Formula & Symmetry & Method & Calculated band gap [eV] \\
\hline
BaLu$_2$SnO$_6$ & R3 & DFT-HSE06 & 5.1 \\